DFT results

YSrNaH6 (P3) was studied in r2SCAN shifted to the HSE06 gap, where its direct optical absorption onset E_onset at 1 μm⁻¹ equals 4.73 eV, its calculated excess of the optical onset over the energy gap equals 0.67 eV, its direct optical absorption onset E_onset at 10 μm⁻¹ equals 4.79 eV, its direct contribution to the absorption coefficient at 589 nm equals 0.00 per μm and its theoretical maximum power conversion efficiency of a 0.5 μm thick solar cell from direct absorption equals 0.0 %.